PuPd3C in Pm-3m by LDA → electronic DOS in a window of about ±0.2 eV centered on the Fermi energy 2.863 states/eV per atom, near-EF spin polarization 75.61 %, largest atomic spin magnetic moment 4.863 Bohr magnetons
LaCoAl₆ intermetallic in P4/mmm, No. 123, using the LaCoGa₆ cell parameters by LDA → electronic DOS in a window of about ±0.2 eV centered on the Fermi energy 0.411 states/eV per atom
iron antimonide Fe₂Sb₃ in R3̄c, No. 167, (0001) plane strained biaxially by -0.75% by rVV10 → electronic DOS in a window of about ±0.2 eV centered on the Fermi energy 0.788 states/eV per atom, near-EF spin polarization -14.65 %, largest atomic spin magnetic moment 0.740 Bohr magnetons
Pd₇In intermetallic in I4/mmm, No. 139, at p = 2.5 GPa by r²SCAN → electronic DOS in a window of about ±0.2 eV centered on the Fermi energy 1.170 states/eV per atom
CoPtCu₃Al₃ intermetallic in P4mm, No. 99 by MS2 → electronic DOS in a window of about ±0.2 eV centered on the Fermi energy 0.265 states/eV per atom, near-EF spin polarization 12.45 %, largest atomic spin magnetic moment 0.850 Bohr magnetons
V7Rh in I4/mmm by LDA (VWN) → electronic DOS in a window of about ±0.2 eV centered on the Fermi energy 0.869 states/eV per atom
Y₂TaCo₂ intermetallic in Immm, No. 71, (001) plane strained biaxially by -3% by PBEsol → electronic DOS in a window of about ±0.2 eV centered on the Fermi energy 0.932 states/eV per atom, strain energy 26.89 meV atom⁻¹, mean biaxial stress (tension positive) -7.959 GPa
Sc3NiZn2 in P-3m1, at 12 GPa by PBEsol → electronic DOS in a window of about ±0.2 eV centered on the Fermi energy 0.648 states/eV per atom
CoPd intermetallic in R3̄m, No. 166, at p = 12 GPa by LDA → electronic DOS in a window of about ±0.2 eV centered on the Fermi energy 1.031 states/eV per atom, average vF 3.726 10⁵ m/s, near-EF spin polarization -71.10 %, largest atomic spin magnetic moment 1.807 Bohr magnetons, E_MAE (easy axis > 0) 0.114 meV atom⁻¹, MCA energy density (+ easy axis, − easy plane) 1.513 MJ/m³; vs experiment: CoPd (phase not stated) at ambient pressure: ordered moment 2 μB (for Co, neutron diffraction)
AlGa₂P₂As in I4/mmm, No. 139 by optB88-vdW → electronic DOS in a window of about ±0.2 eV centered on the Fermi energy 0.491 states/eV per atom
dhcp Al in P6₃/mmc, No. 194, under biaxial strain of +2.25% in the (0001) plane, other dimensions fixed by PBEsol → electronic DOS in a window of about ±0.2 eV centered on the Fermi energy 0.407 states/eV per atom, average vF 12.91 10⁵ m/s, strain energy 9.771 meV atom⁻¹, mean biaxial stress (tension positive) 3.857 GPa
TaNbPd₄ intermetallic in Cmmm, No. 65, under biaxial strain of +2% in the (001) plane, other dimensions fixed by HSE06 → electronic DOS in a window of about ±0.2 eV centered on the Fermi energy 0.359 states/eV per atom, strain energy 19.38 meV atom⁻¹, mean biaxial stress (tension positive) 9.260 GPa